DFT results

According to DFT-r2SCAN, caesium hexafluorobismuthate (CsBiF6) (space group #148) has a bulk modulus B of 14 GPa.
According to r2SCANh, rock-salt indium mononitride has a net magnetization of 0.0 μB/atom.
According to HSE06 with spin-orbit coupling where it matters, over all directions, ilmenite-type MgSnO3 (space group R-3) has an effective mass of electrons of 0.33 m_e.
At the r2SCAN+rVV10 level, Cu5Ge (11-20) (space group #155) shows a γ_surf of 1.5 J/m².
According to r2SCAN+U (on a learned potential's structures, which DFT didn't relax again where its forces were small, with any size correction from that potential's own relaxations), strontium nickel molybdate (Sr2NiMoO6) (space group #87) (ion: Cu, by: interstitial, directions: 1) (remark: here with no correction for the supercell's size) has an interstitial Cu migration barrier along the lowest-energy path of 0.66 eV.
At the r2SCAN+rVV10 level, CdZn2Te3 (132) (space group #44) shows a γ_surf of 0.4 J/m².
According to r2SCAN0, NaCa7(O2)8 (space group #1) has a ΔH_f of -1.9 eV/atom.
At the DFT-r2SCAN level, TbPt2Cu3 (10-10) (space group #191) shows a γ_surf of 1.7 J/m².